First-principles data

formula & symmetry & functional & result \\
\hline
Sr$_6$Ag$_5$Sn & Cmmm & r2SCAN meta-GGA & worst-axis ρ$_{0λ}$ 25.7 ×10⁻¹⁶ Ω m² \\
ZrTi4Co5 & P4/mmm & r2SCAN meta-GGA & worst-axis ρ$_{0λ}$ 24.0 ×10⁻¹⁶ Ω m²; charge-current spin polarization P$_j$ 54 % \\
Sm$_3$Co$_2$Ge$_4$ & C2/m & r2SCAN meta-GGA & worst-axis ρ$_{0λ}$ 52.3 ×10⁻¹⁶ Ω m² \\
ThAs$_2$ (thorium diarsenide) & Pnma & r2SCAN meta-GGA & worst-axis ρ$_{0λ}$ 515 ×10⁻¹⁶ Ω m² \\
Rh$_2$Zn & C2/m & r2SCAN meta-GGA & worst-axis ρ$_{0λ}$ 24.0 ×10⁻¹⁶ Ω m² \\
KCaCu$_2$Cl$_6$ & P$\bar{1}$ & r2SCAN+U+rVV10 & worst-axis ρ$_{0λ}$ 474 ×10⁻¹⁶ Ω m²; charge-current spin polarization P$_j$ -100 % \\
Ag$_2$Ni$_2$RhO$_6$ & C2/m & r2SCAN+U & worst-axis ρ$_{0λ}$ 58.3 ×10⁻¹⁶ Ω m²; charge-current spin polarization P$_j$ 100 % \\
EuThPd2 & P21/m & r2SCAN meta-GGA & worst-axis ρ$_{0λ}$ 28.6 ×10⁻¹⁶ Ω m² \\
SrCu$_2$GaAl & Imm2 & r2SCAN meta-GGA & worst-axis ρ$_{0λ}$ 16.5 ×10⁻¹⁶ Ω m² \\
Y$_2$FeRh$_2$Ir$_2$B$_4$ & Fmmm & r2SCAN meta-GGA & worst-axis ρ$_{0λ}$ 30.4 ×10⁻¹⁶ Ω m² \\
La$_5$Si$_2$As$_2$ & Cmce & r2SCAN+rVV10 & worst-axis ρ$_{0λ}$ 44.0 ×10⁻¹⁶ Ω m²; charge-current spin polarization P$_j$ 40 % \\
Ca2Ga3Al4Ge & P-4m2 & r2SCAN meta-GGA & worst-axis ρ$_{0λ}$ 81.4 ×10⁻¹⁶ Ω m² \\